[r2SCAN meta-GGA] amorphous Si3N4 with one added Au atom, in the -1 charge state, mean over the most stable site of each cell (remark: this method missed its lab check; a learned potential made the glass; the guest binds to a flaw of the glass in some cells): distance from Au to its nearest atom = 2.21 Å
[DFT (PBEsol)] Pt (Fm-3m), Au on Pt's site at the 1/2⟨110⟩ edge dislocation, Burgers vector 1/2⟨110⟩, line along ⟨112⟩, glide plane (111), one defect per 9.6 Å of line: distance from Au to its nearest atom (in the bulk) = 2.79 Å, Löwdin charge of Au (in the bulk) = 0.43 e
[r2SCAN meta-GGA] cubic elemental silicon (Fd-3m), Au interstitial at the 90° Shockley partial dislocation, Burgers vector 1/6⟨112⟩, line along ⟨110⟩, glide plane (111), core structure: glide set, with the single-period reconstruction, one defect per 15.4 Å of line: distance from Au to its nearest atom (in the bulk, charge +1) = 2.45 Å, Löwdin charge of Au (in the bulk, charge +1) = 0.77 e
[r2SCAN meta-GGA] cubic gallium(III) arsenide (F-43m), Ga-site Au impurity at the Lomer edge dislocation with As core, Burgers vector 1/2⟨110⟩, line along ⟨110⟩, glide plane (001), core structure: 5/7 ring, one defect per 16.0 Å of line (remark: the crystal between the cell's cores is strongly sheared): distance from Au to its nearest atom (in the bulk, charge -1) = 2.49 Å, Löwdin charge of Au (in the bulk, charge -1) = 0.67 e, Hirshfeld moment of Au (in the bulk, charge -1) = 0.20 μB